At the PBE+D4 level, the (100) surface of SiO2 (Pna21) (slab thickness = 10.2 Å) shows an E_vac − E_CBM of 4.3 eV. In experiments on SiO2 (amorphous), the electron affinity is 0.9 eV (298 K). At the optB88-vdW level, a nanosheet of Ga2TeSe (P63mc) (3-layer slab) (remark: doubtful) shows an E_vac − E_CBM of 4.2 eV.